- Ru (P6₃/mmc, hexagonal), Pd solute–vacancy exchange jump into a neighboring Ru site, 2.7 Å jump with fractional vector 1, 1, 0: r2SCAN (remark: not checked against measurements) energy barrier 1.86 eV